crystal; space group; case; theory; remark; result
NaAuSe2; P21/c; (010) surface, 4.2 Å film; hybrid DFT (HSE06); -; computed band gap 2.12 eV
Y7Pt3; P6_3mc, hexagonal; -; DFT (r2SCAN); -; density of states within about 0.4 eV of the Fermi level 1.298 states/eV per atom
BeCdSi2As4; I-4, tetragonal; substitutional gold impurity at the cadmium site (AuCd), 1 in 4; hybrid DFT (HSE06); -; "computed widest gap near the Fermi level 1.430 eV; computed gap between filled and empty levels 0.000 eV"
SnS; Amm2, orthorhombic; substitutional chlorine impurity at the sulfur site (ClS) (4-fold site), 1 in 12; HSEsol; -; density of states within about 0.4 eV of the Fermi level 0.134 states/eV per atom
ScGaO3; R-3, rhombohedral; -; DFT (r2SCAN); -; volume 10.8 Å³ per atom
4Hb-TaS2; P6_3/mmc, hexagonal; substitutional antimony impurity at the sulfur site (SbS) (site 1 of 2), 1 in 24; r2SCAN+D3(BJ)-ATM+SOC; -; density of states within about 0.4 eV of the Fermi level 0.495 states/eV per atom
Ba2Sr2Ca3; P-1; -; PET-OMAD-S (machine-learned potential); without LO-TO splitting; top optical phonon 126 cm⁻¹
Mg2HgSe3; Cc, monoclinic; -; DFT (PBEsol); -; energy of formation -0.87 eV per atom
ordered Hf0.6Ti0.4N; I4/mmm, tetragonal; -; DFT (r2SCAN); -; "lattice constant a 3.128 Å; lattice constant c 22.26 Å"
ordered In0.5Ga1.5Se2Te; Cm, monoclinic; substitutional sulfur impurity at the tellurium site (STe) (next to 3 Ga), 8.33% S; hybrid DFT (HSE06); -; "lattice constant a 13.25 Å; lattice constant b 4.042 Å; lattice constant c 11.92 Å; mean distance from the doped site to its 3 nearest neighbours 2.363 Å; change in volume per atom -0.936 %"
CaLaAsSe; R3m; (11-20) surface, 12.8 Å film; DFT (r2SCAN); -; electron affinity 2.94 eV
(11-20)-oriented Gd2Tl surface; P6_3/mmc, hexagonal; 5.4 Å film; hybrid DFT (HSE06); -; computed band gap 0.00 eV
Ti2TaSn; P4_2/mmc, tetragonal; neutral vacant tantalum site (VTa), 32-atom cell; DFT (r2SCAN); -; "mean outward shift of the defect site's first shell of neighbours 0.010 Å; largest shift of a host atom 0.103 Å"
ordered Mg0.25Cd0.75S0.375Se0.625; Cm, monoclinic; substitutional gold impurity at the magnesium site (AuMg) (site 1 of 2), 1 in 4; DFT-LDA; doubtful: the moment doesn't fit the electron count, so bands are partly filled on this k-mesh; "net spin moment of the cell 0.556 μB; largest spin moment on one atom 0.126 μB"
Ti2VCN2; I4/mmm; -; HISS; -; density of states within about 0.2 eV of the Fermi level 0.306 states/eV per atom
TaTi5Fe2; P-4m2, tetragonal; -; AM05; -; computed band gap 0.00 eV